Calculated properties

Task: estimate the GGA-PBE result for TaMoN$_2$ (P$\bar{3}$m1, no. 164).
Answer: lattice parameter a 2.896 Å, unit-cell edge length c 5.789 Å, D$_{calc}$ 12.05 g/cm^3 and average distance from each atom to its closest neighbor 2.208 Å

Q: What does GGA-PBE give for MoFeCo2P2 (P-62m) (+3% uniaxial strain along [0001], other dimensions held)?
A: The magnetic moment is 0.42 μB/atom.

Task: estimate the GGA-PBEsol result for Ti3Co3Ge2Si (P-62m) (-1.5% biaxial strain in the (0001) plane).
Answer: (0001) out-of-plane strain 1.546 %

Q: What does GGA-PBEsol give for tetragonal BaTiO$_3$ (remark: doubtful: it includes the strain energy of another functional's geometry)?
A: The structural energy difference relative to the Pm$\bar{3}$m form is -3.11 meV atom⁻¹.

Task: estimate the GGA-PBEsol result for GeSiO$_4$ (Pmn2$_1$, no. 31) (+1.5% [001]/[100] shear strain).
Answer: average distance from each atom to its closest neighbor 1.808 Å, shortest center-to-vertex distance in the Si coordination polyhedron 1.782 Å and maximum first-shell Si–neighbour separation r$_{max}$ 1.822 Å

Q: What does rev-vdW-DF2 give for Sn$_3$GeO$_4$ (Cm, no. 8)?
A: The lattice parameter a is 5.374 Å, the lattice constant b is 5.369 Å, the unit-cell edge length c is 9.460 Å, the D$_{calc}$ is 5.995 g/cm^3, the average distance from each atom to its closest neighbor is 2.147 Å and the cell angle beta (conventional cell) is 90.14 °.

Task: estimate the PBE+U result for CsNi$_2$O$_3$ (C2/m, no. 12).
Answer: magnetic moment 0.00 μB/atom

Task: estimate the GGA-PBE result for Ta5VC6 (P-3m1).
Answer: ΔE$_f$ -0.61 eV/atom